First-principles data

Sb₂Se₃ (Pnma, No. 62), nanosheet, N = 2 layers; r2SCAN+D4; electron affinity 4.18 eV [experiment: Sb2Se3 (Pnma): electron affinity 4.15 eV]
ordered Ta₀.₅Nb₀.₅P (Pc, No. 7), (010)-oriented surface, slab thickness = 4.7 Å; r2SCAN; surface energy 2.11 J/m2
2H ε-GaSe, nanosheet, N = 2 layers; r2SCAN; electron affinity 3.78 eV [experiment: GaSe (phase not stated): electron affinity 3.35 eV]
Al₅Co₂Rh₃ (C2/m, No. 12), (100)-oriented surface, slab thickness = 12.0 Å; r2SCAN; theoretical band gap 0.00 eV
ordered Ge₀.₅Si₀.₅O₂ (P2₁, No. 4), (100)-oriented surface, slab thickness = 13.2 Å; PBE; ionization potential 6.74 eV
BiSb3Se4Te2 (Pm), sheet, 2 layers; PBE+D3(BJ); electron effective mass 0.10 m_e
beta-Sn (I4₁/amd, No. 141); RPBE; density of states within about 0.2 eV of the Fermi level 0.459 states/eV per atom; mean Fermi velocity 13.12 10⁵ m/s
ScZnInO4 (R3m), (11-20) surface, 6.9 Å film; PBE; electron affinity 3.69 eV
V₂Hf₂CN₃ (C2/m, No. 12); PBEsol; shortest distance between two atoms 2.007 Å
InGa2P3 (Cmc21), (110) surface, 7.7 Å film; LDA; ionization potential 5.68 eV
alpha-GeSe (Pnma), sheet, 3 layers; rev-vdW-DF2; mean distance to the nearest neighbour 2.569 Å; height between the outermost atoms 13.67 Å; mean spacing of the layers 5.524 Å
AlScO₃ (C2/m, No. 12); rigid-ion Morse (force field) (remark: without LO-TO splitting); highest zone-center phonon 838 cm-1
ordered Hf₀.₅Ti₀.₅O₂ (P4̄2₁m, No. 113), (100)-oriented surface, slab thickness = 7.1 Å; PBE; electron affinity 5.06 eV
ordered Hf₀.₅Ti₀.₅Ge₀.₅Si₁.₅ (C2, No. 5), antimony-for-germanium substitution, 16.7% Sb-doped; PBEsol; density of states within about 0.4 eV of the Fermi level 0.323 states/eV per atom
zinc-blende CdTe (F-43m); LDA; highest zone-centre vibration of the computed cell 155.2 cm⁻¹
Co (Fm3̄m, No. 225), (110)-oriented surface, slab thickness = 8.7 Å; LDA; surface energy 3.17 J/m2 [experiment: Co (Fm-3m): mean surface energy 2.282 J/m² (high temperature, near melting point)]
ordered Si₁.₂₅Ge₁.₇₅N₄ (P1, No. 1), carbon-for-nitrogen substitution (site 10 of 16), 1 out of 16; PBE; theoretical widest gap near the Fermi level 1.896 eV; theoretical gap between filled and empty levels 0.928 eV
γ-Nb₄N₃ (I4/mmm, No. 139), oxygen-for-nitrogen substitution (site 1 of 2), 1 out of 15; PBE; density of states within about 0.4 eV of the Fermi level 0.401 states/eV per atom
B1 ScN, (110)-oriented surface, slab thickness = 9.5 Å; AM05 (remark: doubtful: it includes the strain energy of another functional's geometry); surface energy 2.89 J/m2
ordered In₀.₄Ga₀.₄Al₀.₂P (Cm, No. 8); r2SCAN; hole mass (harmonic mean over directions) 0.249 m_e
NbTaHfC₃ (Imm2, No. 44), (010)-oriented surface, slab thickness = 9.0 Å; PBEsol; surface energy 1.75 J/m2
AlAuLi₂As₂ (R3m, No. 160), (112̄0)-oriented surface, slab thickness = 8.5 Å; r2SCAN+D3(BJ); ionization potential 4.19 eV
Ga₆P₅As (Pm, No. 6), lead-for-gallium substitution (site 3 of 6), 1 out of 12; PBE; lattice constant a 6.895 Å; lattice constant b 3.974 Å; lattice constant c 9.714 Å; mean distance from the doped site to its 4 nearest neighbours 2.664 Å; change in volume per atom 4.168 %
ScAuGe (P63mc), neutral Sc vacancy, 36-atom cell; rev-vdW-DF2; density of states within about 0.4 eV of the Fermi level 0.256 states/eV per atom